{"compound": "layered hexagonal (held flat) AlN with Ca on 8.33% of the cation sites and Sn on 8.33% of the cation sites", "system": "stress-free, one quasi-random Al40Ca4Sn4N48 cell", "method": "LDA", "remark": "not checked against measurements", "energy relative to the wurtzite phase [meV per formula unit]": 200.9}